| compound | symmetry | functional | E_form [eV per atom] |
|---|---|---|---|
| tetragonal HgAl2Te4 | P-42m, no. 111 | r2SCAN+rVV10 | -0.4 |
| tetragonal Zr2Nb5 | I4/mmm, no. 139 | PBEsol | 0.0 |
| orthorhombic SrMgC | Pnma, no. 62 | r2SCAN+rVV10 | 0.3 |
| hexagonal thorium oxycarbonate | P-6m2, no. 187 | r2SCAN+rVV10 | -2.7 |
| orthorhombic TiNi2Cu | Pmmn, no. 59 | r²SCAN | -0.3 |
| Pd2CuIn | P4/mmm | PBEsol | -0.4 |
| MgPd6BBi | F-43m | r²SCAN | -0.4 |
| rhombohedral MgTiH4 | R-3m, no. 166 | r²SCAN | -0.4 |